Computed values

1. thermal ALD growth of Ir on the Ir(111) substrate with consecutive CH3CH2I and H2 exposures after each Ir(cod)(MeCp) dose, doses: 10 Pa for 2 s then 100 Pa for 10 s then 100 Pa for 10 s, with 5 s purges, cod: 1,5-cyclooctadiene: a mean-field microkinetic model on optB88-vdW//rev-vdW-DF2 (worse than guessing on published processes) (remark: this model missed its lab check; the model has no sink for the precursor's carbon, so any that stays limits growth; no growth of Ir, with solid C favoured; that may be false, as this functional puts deposition too far uphill; not yet steady) net growth per cycle of iridium at a deposition temperature of 300 °C 0.00 atoms/nm²